* triclinic Pb10SSe8Te in P-1: DFT (r2SCAN) formation energy from the elements -0.66 eV per atom
* tetragonal Ag9Ga2Sn in P4/mmm, V(Ag)[0] (site 4 of 4), supercell of 24 atoms: DFT (r2SCAN) (remark: doubtful) N(E) within ~0.4 eV of E_F 0.345 states/eV per atom
* rhombohedral zinc selenide in R3m, (11-20) facet, 8.0 Å thin film: DFT (LDA) (remark: doubtful: it includes the strain energy of another functional's geometry) γ_surf 0.47 J/m2 [observed: ZnSe (F-43m): surface energy = 0.6 J/m² ((110) face, fracture energy, fracture experiments)]
* tetragonal Nb2Ta in I4/mmm: r²SCAN+SOC N(E) within ~0.2 eV of E_F 1.407 states/eV per atom, average band velocity magnitude at E_F 4.680 10⁵ m/s